Cd3Hg3S2Te4 [No. 6], Se_Te (site 2 of 4), 1/8 substitution / r2SCAN / substitution energy: -0.23 eV
Mg5PbGe6O18 [No. 1], pair in the middle configuration / OFR2 / computed widest gap near the Fermi level: 2.238 eV / computed gap between filled and empty levels: 2.238 eV
Z-phase TaCrN / HSE06 / computed band gap: 0.00 eV
Ni2CuGe4 [No. 166] / PBEsol / density of states within about 0.2 eV of the Fermi level: 0.366 states/eV per atom
SrLaIr2Ge4 [No. 38], (010) facet, film 11.0 angstroms in thickness / PBEsol / computed band gap: 0.00 eV
La2GeS5 [No. 55], (100) facet, film 3.9 angstroms in thickness / HSE06 / ionization potential: 6.48 eV
dinickel germanide (Ni2Ge) [No. 194], Cr_Ge, doped with 16.7% chromium / HSEsol (remark: doubtful: the cells may be in different spin or electronic states, so their differences needn't come from the stated change) / density of states within about 0.4 eV of the Fermi level: 0.374 states/eV per atom / net spin moment of the cell: 5.331 μB
Ti3Pd5 [P4/mmm], Ge substituting for Ti (next to 10 Pd and 4 Ti), 1 in 12 / r2SCAN / density of states within about 0.4 eV of the Fermi level: 0.749 states/eV per atom
Pt2Al3 [No. 164], W_Al (11-fold site), 1/27 substitution / mBEEF / density of states within about 0.4 eV of the Fermi level: 0.227 states/eV per atom
Ca2Cu3O5 [Cmmm] / PBEsol / volume: 11.6 Å³/atom
LaHI2 [No. 63] / r²SCAN+D3(BJ) / volume: 30.1 Å³/atom
Co3NiAg2Al15 [No. 8] / PBEsol / mean distance from Ni to its 6 nearest neighbours: 2.619 Å / mean distance from Ag to its 6 nearest neighbours: 2.669 Å
ordered Cd0.25Hg0.75Te [No. 115], In_Hg (site 2 of 2), 1/12 substitution / PBEsol / substitution energy: 0.13 eV
CsRbAuP [No. 38], neutral V_Au, 32-atom supercell, referenced to the pure elements / LDA (remark: doubtful: it includes the strain energy of another functional's geometry) / formation energy: 1.82 eV
Y2Pd5Si2 [No. 123], neutral V_Si, 36-atom supercell, referenced to the pure elements / HSE06 (remark: doubtful: it includes the strain energy of another functional's geometry) / formation energy: 2.42 eV
Pb3SnSe2Te2 [No. 8], (010) facet, film 4.4 angstroms in thickness / PBEsol / surface energy: 0.26 J/m2
Ag4SiGeTe6 [No. 8] / SevenNet-0 (machine-learned potential) / formation energy: -0.11 eV/atom
Cs2CuAuCl6 [No. 139] / r2SCAN / median energy of the optical transitions: 1.014 eV
MnFeCo4Ni4 [No. 25] / MEAM (force field) / volume: 11.2 Å³/atom
HfZr2Pd [No. 123], Ni_Pd, 1/8 substitution / r2SCAN / density of states within about 0.4 eV of the Fermi level: 0.922 states/eV per atom
Y2RhPt5 [No. 55] / HSE03 / density of states within about 0.4 eV of the Fermi level: 0.668 states/eV per atom
Ga3Al2PAs4 [No. 8] / HISS+SOC / computed smallest direct gap: 2.342 eV
ordered Hf0.5Ti0.5I3 [No. 162], neutral Ar_i, 24-atom supercell, referenced to the pure elements / r2SCAN (remark: doubtful: it includes the strain energy of another functional's geometry) / formation energy: 1.34 eV
Zn8S3Se3Te2 [No. 156], neutral V_Zn (site 4 of 8), 48 atoms/cell / LDA / largest spin moment on one atom: 0.000 μB
Ti2WAl [Fm-3m], (110) surface, 11.1 Å film / HSE12 / work function: 4.71 eV
PdSnS [P213] / PET-OMAD-S (machine-learned potential) (remark: without LO-TO splitting) / highest zone-center phonon: 281 cm-1
TaMo2Si6 [C222], neutral Si vacancy (next to 2 Mo, 5 Si and 3 Ta), 36-atom cell / PBEsol / density of states within about 0.4 eV of the Fermi level: 0.366 states/eV per atom
Zr2TaMoC4 [No. 1], Nb_Ta, 1/4 substitution / HSE06 (remark: doubtful: the cells may differ in a second way, such as a distortion that only some of them made, so their differences needn't come from the stated change) / density of states within about 0.4 eV of the Fermi level: 0.242 states/eV per atom
InGaP2 [P-4m2], Si substituting for Ga (site 3 of 3), 1 in 8 / r2SCAN (remark: doubtful) / net spin moment of the cell: 0.027 μB / largest spin moment on one atom: 0.004 μB
MnSbTe [No. 14], (001) facet, film 8.9 angstroms in thickness / BEEF-vdW (remark: doubtful) / magnetic moment: 0.63 μB/atom
La6In2CO [No. 225], Cl_C, 1/4 substitution / LDA (remark: doubtful: it includes the strain energy of another functional's geometry) / substitution energy: -2.97 eV
Ag2SnTe3 [Fdd2], Pb substituting for Ag (site 1 of 3), 1 in 8 / SOGGA11 / computed widest gap near the Fermi level: 0.490 eV / computed gap between filled and empty levels: 0.000 eV [measured: undoped Ag2SnTe3 (phase not stated): band gap 0.08 eV (electrical)]